DFT results

[DFT-r2SCAN] MgScB4 (space group Pmma), 2 + 2 superlattice: mean distance from Sc to its 12 nearest neighbours = 2.514 Å